Sr6BiAlB6O18 (R-3, no. 148), neutral bismuth vacancy defect, μ_Bi at the Bi-rich limit / r²SCAN (remark: ends as Sr on Bi's site beside a vacancy of Sr) / E$_{form}$ 6.01 eV
pyrophyllite dehydroxylate (Al$_{2}$Si$_{4}$O$_{11}$), neutral vacant Si site (VSi), Wyckoff 2i, x = 0.23, y = 0.51, z = 0.7, silicon-rich growth / r2SCAN+rVV10 (remark: ends as another defect, in which one Al atom has moved into the empty site) / E$_{form}$ 14.42 eV
Bi$_{2}$GeTe$_{4}$ (R$\bar{3}$m), neutral vacant Bi site (VBi), Bi-rich / r2SCAN+rVV10 (remark: ends as Ge on Bi's site, 4.5 Å from a vacancy of Ge) / E$_{form}$ 1.42 eV
Gd$_{2}$Zn(SO$_{4}$)$_{2}$(TeO$_{3}$)$_{2}$ (P$\bar{1}$), neutral vacant Gd site (VGd), Gd-rich / r²SCAN (remark: ends as Zn on Gd's site beside a vacancy of Zn) / E$_{form}$ 15.11 eV
half-Heusler NbFeSb, neutral vacant Sb site (VSb), Sb-rich / r²SCAN (remark: ends as Nb on Sb's site beside a vacancy of Nb) / E$_{form}$ 5.36 eV
SrBiS2F (P4/nmm), neutral Sr vacancy, Sr-rich / r2SCAN+rVV10 (remark: ends as another defect, in which one Bi atom has moved into the empty site) / E$_{form}$ 6.92 eV
BaSiB$_{2}$Se$_{6}$ (P1), neutral vacant Si site (VSi), Si-rich / r²SCAN (remark: ends as another defect, in which one B atom has moved into the empty site) / E$_{form}$ 2.77 eV
Rb$_{2}$LiVS$_{4}$ (Fddd), neutral vacant S site ($\mathrm{Va_{S}}$), S-rich / r2SCAN+rVV10 / E$_{form}$ 3.10 eV
Mg$_{6}$Ir$_{2}$Pd (P$\bar{3}$m1), neutral vacant Mg site (VMg), 2d position, fractional coordinates 1/3, 2/3, 0.43, magnesium-rich environment / r²SCAN (remark: ends as Pd on Mg's site, 4.5 Å from a vacancy of Pd) / E$_{form}$ 0.55 eV
Pd$_{3}$In (Pm$\bar{3}$m), neutral vacant In site (VIn), In-rich / r²SCAN (remark: ends as Pd on In's site, 4.9 Å from a vacancy of Pd) / E$_{form}$ 2.92 eV
Cu$_{2}$BeGeS$_{4}$ (I$\bar{4}$2m), neutral vacant Ge site (VGe), Ge-rich / r²SCAN (remark: ends as Be on Ge's site beside a vacancy of Be) / E$_{form}$ 1.93 eV
Cu2ZnSiS4 (Pmn21), neutral Zn vacancy, Zn-rich / r²SCAN (remark: ends as Cu on Zn's site beside a vacancy of Cu) / E$_{form}$ 1.83 eV